DFT results

According to r2SCAN+rVV10, SrCaBi in P4/nmm has a net magnetic moment of 0.33 μB/atom.
According to r2SCAN+U, PdFeNi2O6 in R3 has a net magnetic moment of 0.20 μB/atom.
At the r2SCAN meta-GGA level, Sc13Co2 in P-1 shows a net magnetic moment of 0.00 μB/atom.
At the r2SCAN meta-GGA level, Co6MnP4 in P-6m2 shows a net magnetic moment of 0.00 μB/atom.